Calculated properties

## AlCu3 in No. 25
PET-OMat-S (machine-learned potential) results
ΔEf: -0.2 eV atom⁻¹
measured: AlCu3 (phase not stated): formation enthalpy = -16.8 kcal/mol, or -0.182 eV/atom (298 K)

## AgCuN in P-6m2
DFT-PBEsol results
ΔEf: 0.6 eV atom⁻¹

## RhCo in No. 221
WC results
remark: doubtful: it includes the strain energy of another functional's geometry
ΔEf: 0.2 eV atom⁻¹

## GeVCSn in No. 115
PET-OMat-S (machine-learned potential) results
ΔEf: 0.6 eV atom⁻¹

## ScSbSeTe2 in No. 11
SCAN results
remark: doubtful: it includes the strain energy of another functional's geometry
ΔEf: -0.9 eV atom⁻¹

## Cr3Si4As2 in No. 21
DFT-PBEsol results
ΔEf: -0.1 eV atom⁻¹

## Zr4C3N in No. 221
SevenNet-0 (machine-learned potential) results
ΔEf: -1.1 eV atom⁻¹

## CaCo2O4 in No. 63
DFT-r2SCAN results
ΔEf: -1.8 eV atom⁻¹